HCl on Cl/Mo(110) at an Cl precoverage of 8.0 atoms/nm², 1.12 nm² cell by RPBE//rev-vdW-DF2 (remark: the same calculation in rev-vdW-DF2 missed its lab check on clean surfaces; an adsorbed state may be short-lived; it binds differently on the clean surface) => ΔE$_{ads}$ relative to the clean surface (positive = weaker adsorption) 0.02 eV
atomic H adsorbed on Ru(0001) precovered with 1.3 dmpd per nm², 1.59 nm² cell, dmpd: 2,4-dimethylpentadienyl by r2SCAN+rVV10//rev-vdW-DF2 (remark: the same calculation in rev-vdW-DF2 missed its lab check on clean surfaces; the clean surface's cell may differ in width) => ΔE$_{ads}$ relative to the clean surface (positive = weaker adsorption) 0.06 eV
NH$_3$ adsorbate on Rh(111) precovered with acetylacetonate (acac) at an areal density of 1.9 nm⁻², 1.57 nm² cell, acac: acetylacetonate by RPBE//rev-vdW-DF2 (remark: the same calculation in rev-vdW-DF2 missed its lab check on clean surfaces; the clean surface's cell may differ in width) => ΔE$_{ads}$ relative to the clean surface (positive = weaker adsorption) 0.04 eV